With r²SCAN, we obtain for Au3GaSn (P2_1/m) an imaginary part of the interband dielectric function at 3 eV of 11 and an imaginary part of the interband dielectric function at 5 eV of 4.8.

With r²SCAN, we obtain for BaLa (P4/nmm) a spectral width of the indefinite-permittivity range of 0.00 eV and a mean imaginary part of the interband dielectric function from 800 to 2500 nm of 33.